First-principles data

We ran HSE06 on r²SCAN+rVV10 geometries on a free-standing (110) film of 6 cation layers cut from tetragonal (P42/nmc) HfO2 (indexed on a 3.6 × 3.6 × 5.2 Å cell, with 2 HF taken up on each face per 26 Å² cell) (remark: this method missed its lab check; it may have no barrier to the lower form; sensitive to the arrangement of H; only metastable; the k-mesh can miss a band edge) and found that its IE from the bulk valence band edge (two-face mean) is 8.23 eV. We ran one-shot HSE06 on r²SCAN+rVV10 orbitals and geometries on a free-standing (001) slab of polar orthorhombic (Pca21) ZrO2 with 6 cation layers (polar axis c, with 2 × (O replaced by NH) on each face per 27 Å² cell, faces named by its polarization as cut) (remark: not checked against measurements; the film left that phase as it relaxed, and what it became depends on the search; sensitive to the arrangement of H; the k-mesh can miss a band edge) and found that its ionization energy at the positive polar face is 6.12 eV, its ionization energy of the negative polar surface is 6.12 eV, its P+ surface electron affinity is 1.76 eV, its χ (P⁻ surface) is 1.76 eV and its calculated energy gap (counting any surface states) is 4.36 eV. When a freestanding Hf0.5Zr0.5O2 membrane with (001) faces and 2 cation layers, derived from the centrosymmetric Pbcn polymorph (indexed on a 5.0 × 5.7 × 5.2 Å cell, Hf and Zr in alternate planes, bare) is calculated with r²SCAN+rVV10 (remark: not checked against measurements; the film left that phase as it relaxed, and what it became depends on the search; the k-mesh can miss a band edge), the ionisation energy (mean of both faces) is 7.09 eV, the electron affinity referenced to the mean vacuum level of the two surfaces is 2.42 eV and the calculated energy gap (counting any surface states) is 4.67 eV.